First-principles data

BiYK2S4 [P2/m], uniaxial strain ∥ [100]: +2.25%, transverse dimensions constant
functional: evGW0@PBEsol
calculated VBM–CBM gap: 3.22 eV

ZnCuHf4N2 [P-6m2]
functional: r2SCAN
calculated VBM–CBM gap: 0.00 eV